DFT results

| Compound | Symmetry | Method | Remark | net magnetic moment μ [Bohr magnetons per atom] |
|---|---|---|---|---|
| SnTaS2 | P63/mmc | r²SCAN+rVV10 | - | 0.00 |
| BaTh4N5 | P4/nmm | r²SCAN+rVV10 | - | 0.00 |
| AcPdP | Immm | r²SCAN | - | 0.00 |
| α-elemental tin | - | GGA-PBE | - | 0.00 |
| cesium stannate | Cmcm | vdW-DF-cx | - | 0.00 |
| Ca5Pd2Ge | I4/mcm | r²SCAN | the magnetic order is undecided | 0.07 |
| cobalt oxide hydroxide | R-3m | r²SCAN+U | - | 0.00 |
| Pr2MgNi2 | P4/mbm | r²SCAN | 4f moments left out | 0.00 |
| KAlS2 | I4/mcm | r²SCAN | - | 0.00 |
| Ca4Bi2Te | Pbam | r²SCAN+rVV10 | - | 0.00 |
| CsLiCdS2 | I-4m2 | r²SCAN+rVV10 | - | 0.00 |
| TiMo2CN2 | P63/mmc | r²SCAN | - | 0.00 |
| Pb2ZnF6 | P42/ncm | r²SCAN | - | 0.00 |
| La2MgSnO6 | R-3 | r²SCAN | - | 0.00 |
| LiScS2 | R-3m | r²SCAN | - | 0.00 |
| YBi2O4Cl | P4/mmm | r²SCAN | - | 0.00 |
| bismuth trichloride | Fddd | r²SCAN+rVV10 | - | 0.00 |
| Pt3B2 | R-3c | r²SCAN | - | 0.00 |
| Mg4PdO6 | C2/m | r²SCAN | - | 0.00 |
| ordered GaTe0.5Se0.5 | R3m | rev-vdW-DF2 | - | 0.00 |
| BaAg2S2 | P-3m1 | r²SCAN | - | 0.00 |
| Li2CuI3 | Imm2 | r²SCAN+rVV10 | - | 0.00 |
| PrRuGe | P4/nmm | r²SCAN | 4f moments left out | 0.00 |
| Li2Ac3Rh7 | R-3m | r²SCAN | - | 0.00 |